Computed values

With DFT-r2SCAN, we obtain for 21R-silicon carbide a mass density of 3.151 g/cc, an average nearest-neighbour interatomic distance of 1.867 Å, a unit cell dimension a of 2.873 Å, a lattice parameter c of 62.08 Å and a mean distance d_avg of the 4 nearest atoms from the C site of 1.773 Å. In the lab, it shows a = 3.079, c = 52.89 Å (21R). In the lab, SiC (2H wurtzite, P63mc) shows a density of 3.2 g/cm³ (single crystal, X-ray density, X-ray diffraction).